Computed values

* In-Ga-Zn oxide (amorphous, 5:1:6 metal atomic ratio), In atom (neighbours O at 2.18, 2.23, 2.24, 2.25 and 2.30 Å; H at 1.77 Å; nearest metal Zn at 2.96 Å; 1.77 Å from the defect) at interstitial H (charge -1; as H on metal; nearest metals In at 1.8 Å, In at 1.9 Å, In at 2.8 Å, Ga at 3.1 Å and In at 3.5 Å): LAK ΔSCF on r2SCAN geometries (remark: not checked against measurements; a learned potential made the glass; usually not the lowest form at this charge; includes a lasting rearrangement of the glass; without the cell's charged background, about 0.2 eV higher per unit of positive charge) E_B(In 3d) − ⟨E_B(In 3d, defect-free film)⟩ -0.28 eV
* amorphous In-Ga-Zn oxide (In:Ga:Zn = 4:1:1), In atom (with a share of the trapped electrons; neighbours O at 2.16, 2.18, 2.30 and 2.50 Å; nearest metal Ga at 2.78 Å; 3.07 Å from the defect) at an O vacancy holding one H (charge -1; as H on metal; the missing O was bonded to 3 In; nearest metals In at 2.0 Å, In at 2.1 Å, In at 2.3 Å, In at 3.1 Å and In at 3.3 Å): LAK ΔSCF on r2SCAN geometries (remark: not checked against measurements; a learned potential made the glass; metals trap two of the electrons, and in HSE06 such forms are almost never as stable as charge +1; includes a lasting rearrangement of the glass; without the cell's charged background, about 0.2 eV higher per unit of positive charge) E_B(In 3d) − ⟨E_B(In 3d, defect-free film)⟩ 0.00 eV
* In-Ga-O in the amorphous phase (In:Ga at. ratio 2:1), In atom (neighbours O at 2.10, 2.11, 2.17, 2.27 and 2.35 Å; H at 1.89 Å; nearest metal Ga at 3.16 Å; 1.89 Å from the defect) at an O vacancy holding one H (charge +1; as H on metal; the missing O was bonded to 3 In and 1 Ga; nearest metals In at 2.2 Å, In at 2.2 Å, In at 2.2 Å, Ga at 2.3 Å and Ga at 4.0 Å): HSE06 ΔSCF on r2SCAN geometries (remark: not checked against measurements; a learned potential made the glass; without the cell's charged background, about 0.2 eV higher per unit of positive charge) E_B(In 3d) − ⟨E_B(In 3d, defect-free film)⟩ 0.02 eV
* In-Ga-Zn oxide (amorphous, 10:1:1 metal atomic ratio), In atom (neighbours O at 2.09, 2.12, 2.12, 2.13, 2.25 and 2.46 Å; nearest metal In at 3.10 Å; 2.59 Å from the defect) at interstitial H (charge +1; as a hydroxyl; nearest metals In at 2.5 Å, In at 2.6 Å, In at 2.6 Å, In at 2.8 Å and In at 3.1 Å): LAK ΔSCF on r2SCAN geometries (remark: not checked against measurements; a learned potential made the glass; includes a lasting rearrangement of the glass; without the cell's charged background, about 0.2 eV higher per unit of positive charge) E_B(In 3d) − ⟨E_B(In 3d, defect-free film)⟩ -0.10 eV